With DFT-LDA, we obtain for HfAg2Zn in Fm-3m a cell volume per atom of 16.2 A^3/atom.
With PBEsol0, we obtain for cubic F$_4$Si in I$\bar{4}$3m (at 6 gigapascals) a calculated direct gap E$_g$,dir of 11.94 eV.